Simulation summary

When BaPtSi3 (I4mm) is measured, the electron–phonon coupling constant is 0.5 (BaNiSn3 type). At the PBEsol + spin-orbit coupling level, BaPtSi3 (No. 107) shows a plasma energy of 4.3 eV, a root mean square Fermi speed of 0.63 ×10⁶ m/s, a states of both spins at Fermi level of 0.34 per eV per atom, an electron phonon coupling lambda of 0.46, a transport electron phonon coupling of 0.44 and a phonon energy below which half of the transport coupling lies of 25 meV.

According to r²SCAN, Sr2InF7 (No. 14) has a strongest infrared line of 251 cm-1, a strongest infrared line's intensity of 315 km/mol, a total infrared intensity of 2165 km/mol and a highest polar longitudinal frequency of 481 cm-1.

According to r²SCAN, Ca2PbO4 (Pbam) (at 600 K) has a lattice thermal conductivity of 3.8 W/(m K), an isotopically pure lattice thermal conductivity of 3.8 W/(m K), a lattice thermal conductivity in 100 nm grains of 3.0 W/(m K), a lattice thermal diffusivity of 1.3 mm²/s, an isochoric heat capacity of 2.85 MJ/(m³ K) and a heat capacity weighted anharmonic linewidth percent of frequency of 4.4.

According to r²SCAN, M'-lutetium orthotantalate has a vibrational free energy (50 K) of 67 meV/atom, a vibrational free energy (100 K) of 65 meV/atom, a vibrational free energy (200 K) of 55 meV/atom, a vibrational free energy (298 K) of 38 meV/atom, a vibrational free energy (600 K) of -52 meV/atom and a vibrational free energy (1000 K) of -225 meV/atom.

At the r2SCAN+rVV10 level, CdAlAsSe (R3m) (at 600 K) shows a lattice thermal conductivity of 4.8 W/(m K), an isotopically pure lattice thermal conductivity of 4.9 W/(m K), a lattice thermal conductivity in 100 nm grains of 3.2 W/(m K), a lattice thermal diffusivity of 3.0 mm²/s, an isochoric heat capacity of 1.62 MJ/(m³ K) and a heat capacity weighted anharmonic linewidth percent of frequency of 2.3.

At the r2SCAN + spin-orbit coupling level, BaCuScS3 (No. 63) (remark: The undoped crystal's own electrons and holes change the coefficient by 10 μV/K or more up to 10¹⁸ per cm³ at 900 K, and the second set's often at heavier doping and lower temperature too. Those values hang on the gap, and on giving electrons and holes the same relaxation time. r2SCAN usually makes a gap too narrow. HSE06 gives these bands a gap of 1.76 eV) shows a undoped Seebeck coefficient (600 K) of -155 μV/K and a undoped Seebeck coefficient (900 K) of -160 μV/K.

At the r2SCAN+U level, NiIn2SnO6 (No. 146) shows an isochoric specific heat at 298 K of 0.387 J/(g K).

According to r²SCAN, UPtGa (No. 189) has a rms displacement along one axis at 0 K (U) of 0.030 Å, a rms displacement along one axis at 0 K (Pt) of 0.032 Å and a rms displacement along one axis at 0 K (Ga) of 0.042 Å.

According to PBEsol+U, double perovskite Sr2InReO6 has a highest polar longitudinal frequency of 688 cm-1.

Measurements on W2C (L'3 type, hexagonal, P63/mmc) find a resistivity of 80 μΩ cm. According to r²SCAN, ε-Fe2N-type tungsten hemicarbide has a resistivity at 300 K of 46 μΩ cm.

According to r2SCAN + spin-orbit coupling, Mg3Nb6O11 (No. 164) (remark: The undoped crystal's own electrons and holes change the coefficient by 10 μV/K or more up to 10¹⁹ per cm³ at 600 K and up to 10²⁰ at 900 K, and the second set's often at heavier doping and lower temperature too. Those values, of which some even have their sign reversed, hang on the gap, and on giving electrons and holes the same relaxation time. r2SCAN usually makes a gap too narrow. HSE06 gives these bands a gap of 1.20 eV) has a undoped Seebeck coefficient with scattering by density of states (300 K) of -39 μV/K, a undoped Seebeck coefficient with scattering by density of states (600 K) of -93 μV/K and a undoped Seebeck coefficient with scattering by density of states (900 K) of -104 μV/K.

At the r2SCAN+rVV10 level, AgIn2AsTe2 (I-4m2) (at 300 K) shows a median free path (heat carriers) of 20 nm, a median speed (heat carriers) of 1.4 km/s and a median lifetime (heat carriers) of 14 ps.

According to r2SCAN+rVV10, RbAgThSe3 (Cmcm) (at 300 K) has a median speed (heat carriers along the worst direction) of 1.0 km/s and a median lifetime (heat carriers along the worst direction) of 22 ps.

At the r²SCAN level, SrS3 (P-421m) shows a band edge's slope at 300 K (valence edge at a fixed lattice) of 0.39 meV/K, a band edge's zero point shift (valence edge at a fixed lattice) of 97 meV and a band edge's shift at 300 K (valence edge at a fixed lattice) of 176 meV.

At the r2SCAN+U level, MnCrO3 (No. 2) (at a temperature of 300 K) shows a frequency below which heat is carried in 100 nm grains (50%) of 136 cm-1 and a frequency below which heat is carried in 100 nm grains (90%) of 292 cm-1.

According to r2SCAN+U, Ni2FeTaO6 (No. 146) (at a temperature of 600 K) has a lattice thermal conductivity within one 100 nm grain (a) of 3.0 W/(m K), a lattice thermal conductivity within one 100 nm grain (b) of 3.0 W/(m K) and a lattice thermal conductivity within one 100 nm grain (c) of 2.8 W/(m K).